First-principles data

YInGa2Al2P6 [Cm], -2.4% biaxial strain in the (010) plane, other dimensions held; GLLB-SC; calculated smallest direct gap 2.231 eV
AuPdSn2 [P3m1]; PET-OMat-S (machine-learned potential); Voigt–Reuss–Hill shear modulus 14.62 GPa; Young's modulus (Voigt–Reuss–Hill average) 41.29 GPa; C11 85.98 GPa; C12 75.22 GPa; C13 67.33 GPa; C33 124.1 GPa
CaSc2Ge2 [P4mm], on the lattice of CaSc2Si2; HSE06; calculated smallest direct gap 1.059 eV
Pt3Cd3Ga2 [Pmm2]; PBEsol; volume per atom 16.8 Å³/atom
LiFe6SnGe3 [R3m], -2.4% biaxial strain in the (0001) plane, other dimensions held; PBE; total magnetic moment per atom 0.94 μB/atom
Sn2ZrNbO6 [R3m], same cell size and shape as Sn2ZrTiO6; PBEsol; DOS within ~0.2 eV of EF 0.456 states/eV per atom
Cu3Al3N2F6 [P-4m2], pressure: 8 GPa; PBE; unit-cell parameter a 3.870 Å; c-axis length 9.443 Å; density ρ 4.855 g/cm3; mean nearest-neighbor separation 1.936 Å; distance from copper to the closest atom in its first coordination shell 2.098 Å; first-shell Cu bond distance (max.) 2.186 Å
GeBi2Se2Te2, two-dimensional crystal; rev-vdW-DF2 (remark: doubtful); E_vac − E_CBM 5.22 eV
RbPbI2Br [Pmmm], pressure: 4 GPa; LDA; first-shell Rb bond distance (max.) 4.028 Å; relative volume variation -13.82 %
MoSn2Te6 [C2/m]; LDA (remark: doubtful: it includes the strain energy of another functional's geometry); E_form -0.08 eV atom⁻¹
TlGaAs2 [P4/mmm]; PBEsol; density ρ 8.197 g/cm3; mean nearest-neighbor separation 2.875 Å; unit-cell parameter a 4.066 Å; c-axis length 5.194 Å; mean bond length between the As site and its 12 nearest neighbours 3.157 Å
AgCuN [P-6m2]; PET-OMAD-S (machine-learned potential) (remark: without LO-TO splitting); highest Γ-point phonon frequency 538 1/cm
hexagonal close-packed Rh, uniaxially strained by -1% along [0001]; revPBE (remark: doubtful); mean Fermi speed 3.611 10⁵ m/s
WNi [R-3m]; PET-OMat-S (machine-learned potential) (remark: without LO-TO splitting); highest Γ-point phonon frequency 215 1/cm
In6P3As2Sb [P3m1]; GFN1-xTB (tight binding); volume per atom 28.2 Å³/atom
HfZr3O8 [Immm]; LDA (remark: doubtful); average electron effective mass 0.85 mₑ